Simulation summary

Q: What does RPBE//r²SCAN+rVV10 give for the reaction N (adatom) + Ge (top layer) → N (top layer) + Ge (adatom) (an adatom's exchange into the top layer) on clean Ge(001)-2×1 (2.56 nm² cell) (remark: not checked against measurements; its electronic state is in doubt)?
A: The ΔEr to the product at the lowest-energy site found is -0.29 eV.

Q: What does optB88-vdW//rev-vdW-DF2 give for the reaction Al(C2H5)3* + CuCl* → Al(C2H5)3Cl* + Cu* on Al-terminated θ-CuAl2(001) (remark: this method puts whole depositions too far uphill; the surface itself rearranges)?
A: The ΔE of reaction with adsorbates at infinite separation is -0.02 eV.

Task: estimate the r²SCAN+rVV10//rev-vdW-DF2 result for *CH3NHCH2 → *CH3NHCH + *H over Ir(111) (remark: not checked against measurements).
Answer: ΔE of reaction with adsorbates at infinite separation -0.25 eV

Task: estimate the r²SCAN on r²SCAN+rVV10 geometries result for the reaction Si-O + HCl → Si-Cl + H-O of one molecule with one Si-O bond in methyl-terminated OSG (SiCOH) with Me/Si = 1.0 (Si22C22O33H66 cell) (cleavage of one 1.65 Å bond chosen for a low-lying product, between an attacked Si bonded to 3 O and 1 C and a leaving O bridging 2 Si at an angle of 128°) (remark: the same calculation in r2SCAN+rVV10 missed its lab check on reaction energies; the glass is a bond-switching model).
Answer: overall reaction energy from the free gas molecule and guest-free glass to the product (negative if downhill) -0.12 eV